Relaxed structures from a DFT study of these cases:
- tetrakis(dimethylamido)titanium adsorbed on a disordered RuO2 layer on Ru(0001), with 3.8 OH per nm² (a model of ruthenium's native oxide)
- the reaction O-H* + Ti(NMe2)4 → O-Ti(NMe2)3* + HNMe2 (Ti(NMe2)4 = tetrakis(dimethylamido)titanium) on a disordered RuO2 layer on Ru(0001), with 3.8 OH per nm² (a model of ruthenium's native oxide)
- the reaction Ti(NMe2)4 → Ti(NMe2)3* + NMe2* (Ti(NMe2)4 = tetrakis(dimethylamido)titanium) on a disordered RuO2 layer on Ru(0001), with 3.8 OH per nm² (a model of ruthenium's native oxide)

They can include metastable forms and reference structures, such as a clean host or a free molecule. Learned potentials proposed many of the starting structures, and made any amorphous part.

A slab (C8H30N4O35Ru91Ti, net moment 4.9 μB), relaxed in r2SCAN+rVV10 with the first 25 atoms held:
169
Lattice="13.485 0 0 -6.7425 11.6784 0 0 0 32.5" pbc="T T F"
Ru 1.348 0.779 6
Ru 4.045 0.779 6
Ru 6.742 0.779 6
Ru 9.44 0.779 6
Ru 12.136 0.779 6
Ru 0 3.114 6
Ru 2.697 3.114 6
Ru 5.394 3.114 6
Ru 8.091 3.114 6
Ru 10.788 3.114 6
Ru -1.348 5.45 6
Ru 1.348 5.45 6
Ru 4.045 5.45 6
Ru 6.742 5.45 6
Ru 9.44 5.45 6
Ru -2.697 7.786 6
Ru 0 7.786 6
Ru 2.697 7.786 6
Ru 5.394 7.786 6
Ru 8.091 7.786 6
Ru -4.045 10.121 6
Ru -1.348 10.121 6
Ru 1.348 10.121 6
Ru 4.045 10.121 6
Ru 6.742 10.121 6
Ru 5.385 1.561 8.026
Ru 1.334 3.901 8.022
Ru 4.037 3.905 8.036
Ru 9.434 3.883 8.018
Ru -2.681 6.222 8.026
Ru -0.022 6.244 8.039
Ru -4.044 8.544 8.043
Ru -1.35 8.564 8.048
Ru 1.353 8.566 8.04
Ru 6.745 8.559 8.025
Ru -5.372 10.919 8.036
Ru -2.701 10.891 8.034
Ru 0.001 1.54 8.077
Ru 8.099 1.546 8.058
Ru 10.791 1.538 8.078
Ru 2.669 1.565 8.066
Ru -1.359 3.901 8.06
Ru 6.744 3.886 8.056
Ru 2.729 6.239 8.053
Ru 5.412 6.21 8.076
Ru 8.077 6.237 8.059
Ru 4.073 8.59 8.068
Ru 0.001 10.893 8.059
Ru 2.719 10.889 8.099
Ru 5.399 10.916 8.063
Ru 9.441 5.417 10.05
Ru 1.344 5.528 10.029
Ru 6.679 0.754 10.099
Ru 4.032 0.871 10.095
Ru 5.392 3.087 10.098
Ru 8.093 3.058 10.094
Ru 10.741 3.092 10.061
Ru -0.032 3.189 10.077
Ru 2.608 3.173 10.113
Ru 6.776 5.355 10.147
Ru -2.695 7.731 10.089
Ru -0.019 7.806 10.116
Ru 2.778 7.801 10.102
Ru 8.17 7.776 10.136
Ru 1.25 10.03 10.149
Ru -3.977 10.059 10.106
Ru -1.302 10.13 10.138
Ru 6.835 10.267 10.067
Ru 1.323 0.842 10.202
Ru 9.428 0.85 10.193
Ru 12.175 0.829 10.238
Ru -1.304 5.451 10.203
Ru 4.104 5.458 10.16
Ru 5.427 7.696 10.151
Ru 4.262 10.052 10.275
O 2.608 10.776 11.376
O -0.611 4.284 11.775
O -2.79 9.837 11.841
O 8.836 2.145 11.905
O 6.536 0.565 12.016
O 3.978 1.32 11.968
O 9.528 5.052 11.969
O 1.189 6.125 11.989
O 2.262 3.501 12.079
O 5.699 7.387 12.053
O 8.454 7.618 12.136
O 2.989 8.008 12.072
O 1.303 1.021 12.236
O 11.949 1.138 12.219
Ru 6.838 8.919 12.235
O 5.093 9.947 12.194
Ru 4.128 3.287 12.327
O 6.877 4.781 12.285
Ru -3.92 11.511 12.342
Ru 6.8 2.469 12.448
O 4.164 5.304 12.389
Ru 6.504 11.375 12.368
Ru -3.007 7.982 12.643
Ru -0.287 7.501 12.68
Ru 1.676 9.412 12.694
Ru -2.144 5.428 12.772
Ru -0.869 10.411 12.752
O -5.412 10.275 12.919
Ru 0.893 4.567 13.127
Ru 2.676 6.48 13.237
Ru 8.26 5.822 13.266
O 10.975 3.618 13.491
Ru 5.803 5.975 13.487
O 5.288 2.729 13.586
O -1.458 8.685 13.601
Ru 9.211 2.722 13.719
O -0.514 5.829 13.816
O 1.29 7.856 13.835
O 0.665 10.585 13.803
O 0.234 3.035 13.877
O -3.393 6.497 13.851
H 2.904 10.088 13.937
O -2.461 11.28 13.863
H 4.567 0.508 14.065
H 7.662 0.717 14.07
Ru 12.144 2.124 14.073
O 7.556 1.688 14.197
H 4.518 10.721 14.231
O 7.155 7.012 14.343
O 8.412 4.248 14.374
O 13.02 0.293 14.474
O 4.289 6.94 14.459
O 2.278 4.943 14.603
O 10.341 1.526 14.674
H 0.434 0.387 14.816
H 4.047 9.093 14.844
C 3.763 10.147 14.752
H 6.382 4.144 14.995
O 5.672 4.805 14.994
H 4.218 6.428 15.28
H 1.797 5.319 15.353
H -1.361 4.685 15.938
N 3.302 10.749 15.907
H 10.528 3.939 15.988
N -1.338 2.563 16.102
H 1.598 9.554 16.119
H 0.641 3.321 16.183
H 8.672 2.798 16.422
C -1.946 3.872 16.385
H 5.73 9.931 16.417
Ti 10.823 0.817 16.525
H 0.488 1.591 16.541
C 0.013 2.564 16.663
C 2.462 9.888 16.709
H 3.012 8.99 17.027
H 7.159 10.571 17.233
C 6.081 10.379 17.344
C 8.545 2.421 17.435
H 7.541 1.985 17.495
H -1.992 4.026 17.47
H 2.101 10.411 17.592
N 5.359 11.595 17.649
H -0.033 2.784 17.734
N 9.557 1.435 17.78
H 8.586 3.279 18.12
H 5.97 9.643 18.153
C 12.575 0.497 18.889
H 0.173 0.683 18.862
C 9.338 0.92 19.117
H 12.072 1.442 19.102
H 8.316 0.53 19.214
H 10.033 0.115 19.345
H 5.646 11.494 19.733
H 9.455 1.712 19.869

A slab (C6H23N3O35Ru91Ti, net moment 2.5 μB), relaxed in r2SCAN+rVV10 with the first 25 atoms held:
159
Lattice="13.485 0 0 -6.7425 11.6784 0 0 0 32.5" pbc="T T F"
Ru 1.348 0.779 6
Ru 4.045 0.779 6
Ru 6.742 0.779 6
Ru 9.44 0.779 6
Ru 12.136 0.779 6
Ru 0 3.114 6
Ru 2.697 3.114 6
Ru 5.394 3.114 6
Ru 8.091 3.114 6
Ru 10.788 3.114 6
Ru -1.348 5.45 6
Ru 1.348 5.45 6
Ru 4.045 5.45 6
Ru 6.742 5.45 6
Ru 9.44 5.45 6
Ru -2.697 7.786 6
Ru 0 7.786 6
Ru 2.697 7.786 6
Ru 5.394 7.786 6
Ru 8.091 7.786 6
Ru -4.045 10.121 6
Ru -1.348 10.121 6
Ru 1.348 10.121 6
Ru 4.045 10.121 6
Ru 6.742 10.121 6
Ru 5.389 1.563 8.024
Ru 1.339 3.897 8.025
Ru 6.744 3.878 8.04
Ru 9.422 3.88 8.034
Ru -2.674 6.218 8.035
Ru -0.03 6.239 8.041
Ru 2.723 6.237 8.043
Ru 8.088 6.243 8.036
Ru -4.041 8.546 8.038
Ru -1.345 8.566 8.045
Ru 1.349 8.568 8.03
Ru 6.747 8.556 8.015
Ru -5.37 10.921 8.03
Ru -2.706 10.89 8.04
Ru 0.011 1.534 8.08
Ru 8.098 1.549 8.079
Ru 10.781 1.533 8.088
Ru 2.668 1.56 8.067
Ru -1.359 3.901 8.066
Ru 4.042 3.903 8.053
Ru 5.395 6.226 8.053
Ru 4.072 8.6 8.065
Ru -0.005 10.897 8.065
Ru 2.713 10.887 8.099
Ru 5.387 10.919 8.055
Ru 9.435 5.415 10.041
Ru 1.345 5.519 10.019
Ru 6.82 10.248 10.033
Ru 6.667 0.754 10.115
Ru 4.04 0.875 10.107
Ru 5.379 3.091 10.103
Ru 10.735 3.093 10.072
Ru -0.02 3.183 10.078
Ru 2.624 3.172 10.117
Ru 6.76 5.408 10.072
Ru 4.086 5.47 10.142
Ru -2.692 7.728 10.088
Ru 5.422 7.725 10.132
Ru -0.016 7.798 10.114
Ru 2.769 7.799 10.083
Ru 8.166 7.782 10.124
Ru 1.245 10.024 10.141
Ru -3.982 10.053 10.107
Ru -1.312 10.114 10.147
Ru 12.173 0.848 10.208
Ru 9.418 0.861 10.238
Ru 8.109 3.038 10.157
Ru 1.317 0.834 10.266
Ru -1.305 5.433 10.26
Ru 4.24 10.08 10.28
O 2.581 10.738 11.405
O -0.607 4.153 11.81
O -2.753 9.829 11.843
O 8.903 2.169 11.871
O 9.486 4.98 11.95
O 6.488 0.558 12.035
O 4.025 1.325 11.986
O 6.703 5.123 12.034
O 1.191 6.019 11.984
O 2.326 3.473 12.091
O 5.607 7.515 12.065
O 8.458 7.652 12.139
O 2.946 7.954 12.052
O 12.08 1.215 12.165
Ru 6.843 8.973 12.228
O 5.132 10.056 12.22
O 1.375 1.08 12.282
Ru 6.595 11.436 12.311
Ru -3.875 11.51 12.329
Ru 4.201 3.251 12.393
O 4.127 5.304 12.36
Ru -0.296 7.373 12.641
Ru -2.999 7.933 12.635
Ru 6.959 2.376 12.685
Ru 1.641 9.339 12.654
Ru -2.194 5.28 12.803
Ru -0.843 10.442 12.793
O -5.357 10.279 12.874
Ru 0.913 4.469 13.141
Ru 8.141 5.818 13.118
Ru 2.648 6.442 13.238
Ru 5.702 6.108 13.439
O -1.434 8.618 13.543
O 5.349 2.67 13.71
O 10.97 3.542 13.768
O 7.865 3.987 13.766
O -0.538 5.727 13.794
O -3.441 6.405 13.797
O 1.246 7.787 13.81
O 0.66 10.413 13.817
O -2.452 11.265 13.892
Ru 9.192 2.603 14.045
O 0.275 3.016 14.022
H 4.567 0.49 14.119
Ru 12.221 1.982 14.129
O 7.728 1.472 14.193
O 10.455 0.995 14.313
O 7.189 6.948 14.337
O 13.005 0.099 14.36
O 4.208 7.074 14.454
O 2.322 4.892 14.594
H 5.508 11.209 14.579
H 5.58 4.008 14.697
O 5.53 4.947 14.963
H 4.171 6.539 15.264
H 1.855 5.238 15.366
H 3.193 10.221 15.464
H 10.031 4.912 15.761
H -1.511 4.406 15.902
Ti 10.481 1.552 16.038
N 9.096 3.04 16.098
H 8.299 4.99 16.1
N -1.144 2.345 16.215
H 6.989 3.076 16.289
H 0.145 3.998 16.341
C 9.232 4.48 16.357
H 0.871 1.762 16.45
C -0.906 3.758 16.529
H 7.722 1.493 16.593
C 3.15 10.282 16.552
H 13.183 0.47 16.736
C 7.85 2.566 16.732
C -0.112 1.531 16.874
H 2.14 9.984 16.863
H 3.864 9.56 16.971
N 3.457 11.629 16.982
H 9.441 4.645 17.421
H -1.122 3.954 17.586
H 7.887 2.801 17.801
H -0.097 1.762 17.945
C 10.133 0.165 18.412
H 10.341 1.219 18.657
H 2.397 11.607 18.817
H 4.135 11.24 18.949

A slab (C6H23N3O35Ru91Ti, net moment 2.3 μB), relaxed in r2SCAN+rVV10 with the first 25 atoms held:
159
Lattice="13.485 0 0 -6.7425 11.6784 0 0 0 32.5" pbc="T T F"
Ru 1.348 0.779 6
Ru 4.045 0.779 6
Ru 6.742 0.779 6
Ru 9.44 0.779 6
Ru 12.136 0.779 6
Ru 0 3.114 6
Ru 2.697 3.114 6
Ru 5.394 3.114 6
Ru 8.091 3.114 6
Ru 10.788 3.114 6
Ru -1.348 5.45 6
Ru 1.348 5.45 6
Ru 4.045 5.45 6
Ru 6.742 5.45 6
Ru 9.44 5.45 6
Ru -2.697 7.786 6
Ru 0 7.786 6
Ru 2.697 7.786 6
Ru 5.394 7.786 6
Ru 8.091 7.786 6
Ru -4.045 10.121 6
Ru -1.348 10.121 6
Ru 1.348 10.121 6
Ru 4.045 10.121 6
Ru 6.742 10.121 6
Ru 5.389 1.564 8.024
Ru 1.339 3.897 8.025
Ru 6.744 3.879 8.04
Ru 9.423 3.881 8.033
Ru -2.674 6.218 8.036
Ru -0.03 6.239 8.041
Ru 2.723 6.238 8.043
Ru 8.088 6.244 8.037
Ru -4.042 8.546 8.039
Ru -1.346 8.566 8.045
Ru 1.349 8.568 8.03
Ru 6.746 8.555 8.016
Ru -5.369 10.92 8.03
Ru -2.705 10.89 8.039
Ru 0.01 1.536 8.079
Ru 8.098 1.548 8.077
Ru 10.782 1.532 8.088
Ru 2.668 1.561 8.07
Ru -1.359 3.901 8.067
Ru 4.042 3.903 8.054
Ru 5.395 6.225 8.053
Ru 4.072 8.6 8.064
Ru -0.005 10.897 8.065
Ru 2.714 10.886 8.097
Ru 5.391 10.918 8.055
Ru 9.435 5.415 10.042
Ru 1.344 5.521 10.02
Ru 6.827 10.248 10.038
Ru 6.668 0.755 10.113
Ru 4.041 0.875 10.105
Ru 5.38 3.091 10.104
Ru 10.733 3.092 10.072
Ru -0.021 3.185 10.079
Ru 2.623 3.175 10.12
Ru 6.76 5.406 10.074
Ru 4.087 5.469 10.143
Ru -2.694 7.728 10.089
Ru 5.419 7.722 10.132
Ru -0.018 7.798 10.114
Ru 2.769 7.801 10.082
Ru 8.164 7.783 10.127
Ru 1.246 10.024 10.14
Ru -3.98 10.05 10.107
Ru -1.311 10.116 10.146
Ru 9.419 0.86 10.235
Ru 12.178 0.852 10.211
Ru 8.109 3.04 10.15
Ru 1.317 0.836 10.252
Ru -1.306 5.432 10.258
Ru 4.243 10.078 10.279
O 2.58 10.74 11.403
O -0.6 4.156 11.815
O -2.762 9.83 11.846
O 8.914 2.172 11.859
O 9.486 4.981 11.95
O 6.485 0.559 12.031
O 4.021 1.324 11.985
O 6.704 5.112 12.038
O 1.19 6.032 11.981
O 2.322 3.473 12.094
O 5.601 7.505 12.062
O 8.452 7.648 12.143
O 2.944 7.96 12.052
O 12.09 1.222 12.163
Ru 6.831 8.966 12.234
O 5.117 10.043 12.217
O 1.363 1.069 12.269
Ru 6.57 11.422 12.313
Ru -3.882 11.511 12.326
Ru 4.199 3.251 12.397
O 4.125 5.303 12.36
Ru -0.299 7.383 12.642
Ru -3.006 7.936 12.638
Ru 6.964 2.377 12.686
Ru 1.642 9.348 12.658
Ru -2.193 5.287 12.803
Ru -0.849 10.443 12.794
O -5.372 10.283 12.886
Ru 0.919 4.483 13.141
Ru 8.141 5.811 13.122
Ru 2.647 6.448 13.237
Ru 5.702 6.101 13.441
O -1.441 8.622 13.547
O 5.353 2.666 13.71
O 10.96 3.546 13.75
O 7.874 3.981 13.775
O -0.537 5.737 13.794
O -3.444 6.406 13.799
O 1.244 7.794 13.81
O 0.654 10.417 13.818
O -2.464 11.272 13.895
Ru 9.205 2.584 14.006
H 4.562 0.499 14.107
Ru 12.235 2.007 14.13
O 0.285 3.044 14.053
O 7.744 1.449 14.168
O 10.485 0.992 14.254
O 7.187 6.945 14.336
O 13.115 0.164 14.382
O 4.209 7.071 14.452
O 2.326 4.903 14.597
H 0.538 0.229 14.706
H 5.595 4.004 14.707
O 5.532 4.943 14.967
H 4.169 6.542 15.265
H 4.148 10.26 15.332
H 1.855 5.248 15.367
H 9.931 4.899 15.767
H -1.628 4.393 15.903
Ti 10.495 1.431 16.003
N 9.151 2.956 16.076
N -1.18 2.351 16.217
H 8.212 4.838 16.161
H 7.049 2.775 16.291
H 2.818 9.641 16.332
H 0.035 4.057 16.37
C 9.188 4.393 16.376
C 3.779 10.172 16.354
H 0.857 1.868 16.51
C -1.008 3.771 16.54
H 7.934 1.282 16.59
C 7.965 2.368 16.728
H -0.282 0.515 16.772
C -0.129 1.585 16.901
H 4.494 9.562 16.921
N 3.635 11.488 16.958
H 9.422 4.545 17.436
H -1.252 3.954 17.592
H 7.99 2.603 17.797
H -0.15 1.814 17.971
C 3.157 11.461 18.322
H 2.178 10.968 18.401
H 9.794 0.798 18.721
H 3.858 10.924 18.976

A slab (C8H30N4O35Ru91Ti, net moment 2.3 μB), relaxed in r2SCAN+rVV10 with the first 25 atoms held:
169
Lattice="13.485 0 0 -6.7425 11.6784 0 0 0 32.5" pbc="T T F"
Ru 1.348 0.779 6
Ru 4.045 0.779 6
Ru 6.742 0.779 6
Ru 9.44 0.779 6
Ru 12.136 0.779 6
Ru 0 3.114 6
Ru 2.697 3.114 6
Ru 5.394 3.114 6
Ru 8.091 3.114 6
Ru 10.788 3.114 6
Ru -1.348 5.45 6
Ru 1.348 5.45 6
Ru 4.045 5.45 6
Ru 6.742 5.45 6
Ru 9.44 5.45 6
Ru -2.697 7.786 6
Ru 0 7.786 6
Ru 2.697 7.786 6
Ru 5.394 7.786 6
Ru 8.091 7.786 6
Ru -4.045 10.121 6
Ru -1.348 10.121 6
Ru 1.348 10.121 6
Ru 4.045 10.121 6
Ru 6.742 10.121 6
Ru 5.394 1.556 8.025
Ru 1.345 3.892 8.036
Ru 6.751 3.874 8.032
Ru 9.421 3.875 8.024
Ru -2.675 6.219 8.023
Ru -0.026 6.24 8.04
Ru 2.718 6.234 8.043
Ru 5.396 6.223 8.048
Ru 8.083 6.243 8.029
Ru -4.044 8.547 8.038
Ru -1.351 8.567 8.045
Ru 6.743 8.56 8.017
Ru -5.37 10.917 8.034
Ru -2.708 10.896 8.028
Ru 0.008 1.542 8.071
Ru 8.09 1.548 8.079
Ru 10.785 1.538 8.07
Ru 2.68 1.573 8.085
Ru -1.359 3.895 8.068
Ru 4.042 3.897 8.058
Ru 1.346 8.577 8.051
Ru 4.071 8.598 8.062
Ru 0.009 10.895 8.077
Ru 2.708 10.869 8.079
Ru 5.391 10.917 8.071
Ru 9.432 5.426 10.02
Ru 1.33 5.525 10.029
Ru 6.701 0.758 10.133
Ru 4.066 0.855 10.115
Ru 5.376 3.097 10.085
Ru 10.733 3.075 10.067
Ru -0.035 3.184 10.086
Ru 6.76 5.401 10.069
Ru 4.088 5.465 10.139
Ru -2.702 7.719 10.084
Ru 5.406 7.706 10.132
Ru -0.028 7.802 10.121
Ru 2.753 7.801 10.083
Ru 8.155 7.774 10.118
Ru -3.988 10.066 10.095
Ru -1.316 10.143 10.12
Ru 6.827 10.259 10.055
Ru 1.324 0.832 10.212
Ru 9.443 0.835 10.196
Ru 12.185 0.812 10.19
Ru 8.115 3.016 10.184
Ru 2.627 3.175 10.193
Ru -1.32 5.438 10.206
Ru 1.232 10.03 10.206
Ru 4.243 10.063 10.278
O 2.636 10.785 11.375
O 9.122 2.192 11.773
O -0.658 4.186 11.824
O -2.74 9.812 11.824
O 9.484 5.059 11.922
O 4.05 1.3 11.998
O 6.72 5.109 12.028
O 1.121 6.041 11.983
O 6.732 0.546 12.072
O 2.241 3.435 12.122
O 5.582 7.499 12.058
O 8.422 7.64 12.137
O 2.867 7.908 12.055
O 1.339 1.022 12.238
O 11.95 1.16 12.235
Ru 6.813 8.962 12.236
O 5.099 10.004 12.213
O 4.096 5.292 12.338
Ru -3.885 11.492 12.333
Ru 4.148 3.238 12.355
Ru 6.547 11.39 12.361
Ru -3.045 7.963 12.632
Ru -0.348 7.436 12.665
Ru -0.86 10.311 12.688
Ru 7.406 2.263 12.827
Ru -2.196 5.43 12.754
Ru 1.793 9.309 12.9
O -5.374 10.266 12.892
Ru 8.141 5.826 13.124
Ru 0.837 4.503 13.154
Ru 2.584 6.387 13.243
O 5.644 2.786 13.345
Ru 5.692 6.076 13.409
H 3.606 11.454 13.434
O -1.482 8.649 13.595
O 10.971 3.736 13.661
O 8.022 3.978 13.802
O -0.568 5.772 13.815
O -3.484 6.458 13.818
O -2.38 11.262 13.826
H 4.691 0.494 13.899
Ru 12.132 2.105 13.904
O 1.173 7.733 13.877
O 0.555 10.53 14.003
O 0.215 2.969 14.126
H 0.832 11.466 14.119
O 7.132 6.939 14.338
N 2.964 9.694 14.35
O 13.115 0.335 14.391
Ru 9.431 2.811 14.442
C 3.518 11.009 14.422
O 4.181 6.952 14.45
H 5.694 3.943 14.566
O 2.25 4.862 14.615
H 0.518 0.583 14.683
O 7.846 1.457 14.8
O 5.526 4.848 14.891
H 4.512 10.969 14.88
H 2.883 11.638 15.054
H 4.153 6.367 15.225
O 10.969 1.927 15.279
H 1.765 5.202 15.38
H 4.607 1.382 15.727
H 2.394 8.146 15.651
C 2.677 9.192 15.674
H 9.199 5.661 15.844
H 4.02 3.056 15.892
H 7.542 5.015 15.88
H 1.849 9.768 16.111
H 3.567 9.33 16.296
C 4.526 2.229 16.408
N 9.07 3.608 16.374
C 8.519 4.977 16.36
Ti 7.605 2.161 16.474
N 5.835 2.617 16.879
H -2.479 4.291 16.866
H 9.999 0.582 17.035
H 3.897 1.915 17.252
H 10.679 2.621 17.35
C 10.245 3.609 17.259
H 8.42 5.316 17.397
H 5.437 4.596 17.495
C 9.413 0.358 17.929
N 8.112 0.998 17.892
C 5.81 3.646 17.898
H 2.573 10.947 18.007
H 9.932 3.963 18.246
H 6.821 3.827 18.291
H 9.99 0.699 18.802
H 5.187 3.342 18.751
C 7.32 0.628 19.047
H 6.343 1.109 19.015
H 0.422 11.219 19.083
H 7.824 0.915 19.981

A slab (C8H30N4O35Ru91Ti, net moment 4.5 μB), relaxed in r2SCAN+rVV10 with the first 25 atoms held:
169
Lattice="13.485 0 0 -6.7425 11.6784 0 0 0 32.5" pbc="T T F"
Ru 1.348 0.779 6
Ru 4.045 0.779 6
Ru 6.742 0.779 6
Ru 9.44 0.779 6
Ru 12.136 0.779 6
Ru 0 3.114 6
Ru 2.697 3.114 6
Ru 5.394 3.114 6
Ru 8.091 3.114 6
Ru 10.788 3.114 6
Ru -1.348 5.45 6
Ru 1.348 5.45 6
Ru 4.045 5.45 6
Ru 6.742 5.45 6
Ru 9.44 5.45 6
Ru -2.697 7.786 6
Ru 0 7.786 6
Ru 2.697 7.786 6
Ru 5.394 7.786 6
Ru 8.091 7.786 6
Ru -4.045 10.121 6
Ru -1.348 10.121 6
Ru 1.348 10.121 6
Ru 4.045 10.121 6
Ru 6.742 10.121 6
Ru 5.388 1.562 8.026
Ru 1.341 3.898 8.03
Ru 6.75 3.873 8.044
Ru 9.425 3.876 8.025
Ru -2.675 6.22 8.027
Ru -0.026 6.239 8.041
Ru 2.724 6.236 8.048
Ru 8.086 6.244 8.037
Ru -4.043 8.546 8.045
Ru -1.352 8.565 8.044
Ru 1.349 8.565 8.034
Ru 6.745 8.558 8.018
Ru -5.371 10.918 8.031
Ru -2.707 10.893 8.036
Ru 0.008 1.539 8.078
Ru 10.784 1.531 8.077
Ru 2.67 1.566 8.072
Ru 8.103 1.553 8.077
Ru -1.357 3.898 8.064
Ru 4.045 3.9 8.055
Ru 5.399 6.222 8.055
Ru 4.072 8.595 8.07
Ru -0.003 10.895 8.057
Ru 2.714 10.881 8.089
Ru 5.393 10.917 8.058
Ru 9.443 5.416 10.031
Ru 1.341 5.524 10.03
Ru 6.823 10.246 10.044
Ru 6.677 0.744 10.103
Ru 4.043 0.867 10.105
Ru 5.398 3.087 10.107
Ru 10.734 3.082 10.065
Ru -0.027 3.181 10.082
Ru 2.623 3.169 10.141
Ru 6.764 5.398 10.081
Ru 4.091 5.466 10.147
Ru -2.699 7.721 10.092
Ru 5.421 7.713 10.144
Ru -0.025 7.799 10.11
Ru 2.769 7.795 10.095
Ru 8.156 7.785 10.134
Ru 1.246 10.025 10.135
Ru -3.973 10.057 10.113
Ru -1.306 10.128 10.133
Ru 1.316 0.831 10.227
Ru 12.168 0.845 10.214
Ru 9.435 0.852 10.222
Ru 8.115 3.025 10.183
Ru -1.302 5.447 10.236
Ru 4.24 10.072 10.277
O 2.588 10.742 11.393
O -0.674 4.218 11.798
O 9.023 2.128 11.862
O 9.533 5.023 11.937
O -2.808 9.811 11.855
O 6.533 0.527 12.008
O 4.021 1.31 11.985
O 1.154 6.046 11.989
O 2.287 3.447 12.094
O 6.717 5.066 12.053
O 5.62 7.487 12.077
O 2.961 7.931 12.074
O 1.337 1.058 12.242
O 11.968 1.211 12.163
O 8.42 7.634 12.158
Ru 6.81 8.982 12.236
O 5.087 10.036 12.226
Ru 6.524 11.452 12.325
Ru 4.165 3.253 12.362
O 4.113 5.297 12.355
Ru -3.905 11.514 12.354
Ru 7.082 2.329 12.613
Ru -3.036 7.947 12.644
Ru 1.655 9.326 12.643
Ru -0.32 7.433 12.669
Ru -0.861 10.365 12.742
Ru -2.178 5.401 12.786
O -5.416 10.304 12.892
Ru 0.865 4.486 13.136
Ru 8.165 5.779 13.127
Ru 2.625 6.418 13.241
Ru 5.719 6.066 13.44
O 5.468 2.69 13.556
O -1.471 8.639 13.597
O 8.049 3.843 13.675
O -0.518 5.784 13.809
O -3.473 6.445 13.824
O 1.247 7.804 13.815
O 0.717 10.517 13.758
O 0.188 2.928 13.91
O 11.035 3.842 13.944
O -2.429 11.254 13.861
H 4.614 0.477 14.061
H 7.955 0.457 14.076
Ru 12.03 2.084 14.142
O 7.839 1.426 14.242
Ru 9.491 2.614 14.194
O 12.986 0.238 14.331
O 7.196 6.866 14.371
O 4.208 7.023 14.439
H 5.549 3.942 14.624
O 2.265 4.866 14.593
H 5.53 11.333 14.63
O 10.528 0.993 14.759
O 5.511 4.869 14.93
H 4.164 6.509 15.261
H 1.795 5.212 15.363
H 3.503 10.51 15.357
H 8.631 5.227 15.783
H -1.232 4.511 15.852
H 1.936 9.92 15.911
H 6.995 3.624 16.037
H 10.347 4.895 16.061
N -1.274 2.418 16.162
N 9.066 3.206 16.168
C 2.874 10.386 16.239
H 0.583 1.386 16.299
H 0.315 3.778 16.282
H 7.383 1.93 16.42
C 9.34 4.634 16.367
C -0.764 3.755 16.476
C 7.669 2.964 16.587
Ti 10.272 1.672 16.665
H 12.667 0.431 16.792
C -0.385 1.437 16.806
H 3.367 9.678 16.924
N 2.625 11.658 16.885
H 9.186 4.889 17.419
H -0.928 3.985 17.532
H 0.646 11.236 17.46
H 7.599 3.203 17.653
H -0.242 1.729 17.85
C 1.61 11.51 17.912
H 8.22 0.759 18.471
N 10.597 1.913 18.573
H 10.549 4.019 18.621
H 1.871 10.716 18.627
H 4.122 11.541 18.948
C 10.744 3.17 19.273
C 10.943 0.821 19.46
H -1.728 3.291 19.689
H 11.972 0.924 19.837
H 10.046 3.232 20.122
H 10.284 0.798 20.34
